Computed values

TiTaC2 (R-3m) by DFT (r2SCAN) → reflectance at 450 nm 38 %, reflectance at 550 nm 31 %, reflectance at 633 nm 30 %, reflectance at 650 nm 31 %
AuV2C (R-3m) by DFT (r2SCAN) → interband imaginary permittivity ε″ at 0.5 eV 40, interband imaginary permittivity ε″ at 0.75 eV 31, interband imaginary permittivity ε″ at 1 eV 36, interband imaginary permittivity ε″ at 1.25 eV 34, interband imaginary permittivity ε″ at 1.5 eV 27, interband imaginary permittivity ε″ at 2 eV 31
PtFeNa4O6 (C2) by r2SCAN+U → magnetization M 0.33 Bohr magnetons per atom
HfCu2Te2Se (C2/m) by hybrid DFT (HSE06) → theoretical band-gap energy 0.55 eV